Computed values

low-cristobalite SiO2(101) carrying 4.9 single (Q³) SiOH groups per 100 Å², reaction Sn-O-H* + TiCl4 → Sn-O-TiCl3* + HCl (next cycle's ligand exchange; following O-H* + SnCl4 → O-SnCl3* + HCl and then O-SnCl3* + H2O → O-SnCl2(OH)* + HCl and then O-SnCl2(OH)* + H2O → O-SnCl(OH)2* + HCl and then O-SnCl(OH)2* + H2O → O-Sn(OH)3* + HCl; the grafted Sn is bonded to one O and one OH of the surface), 1.63 nm² cell by r²SCAN+rVV10 (remark: the starting surface has a lower form) → length of the newly formed Ti–O bond in the product 1.72 angstrom
(10-10)-oriented AlN functionalized with a single OH at every surface Al site and a single H at every surface N site, reaction O-H* + TiCl4 → O-TiCl3* + HCl (first ligand exchange), 0.93 nm² cell by r²SCAN+rVV10 (remark: other bonds change too) → length of the newly formed Ti–O bond in the product 2.13 angstrom